Be diffusion along the Σ5 (210)[001] symmetric tilt grain boundary in fcc Rh | DFT-PBEsol (remark: the same calculation in r2SCAN missed its lab check) | diffusion activation energy along [001], including any defect formation 1.84 eV | diffusion activation energy along [1-20], including any defect formation 2.56 eV | activation energy difference relative to bulk diffusion, along the easiest direction -1.52 eV | Qgb,min − Q_bulk + E_seg -2.79 eV